{"compound": "reaction Si3H8* → SiH3SiH2SiH2* + H* on Si-terminated CoSi2(111) precovered with 2.7 Me-amd per nm²", "system": "1.49 nm² cell, Me-amd: N,N'-dimethylacetamidinate", "method": "r²SCAN+rVV10//rev-vdW-DF2", "remark": "the same calculation in rev-vdW-DF2 missed its lab check on clean surfaces' barriers; the layer rearranges into a lower form than its reference; the layer has a lower arrangement that the search missed", "reverse activation energy relative to the separately adsorbed products [eV]": 1.57}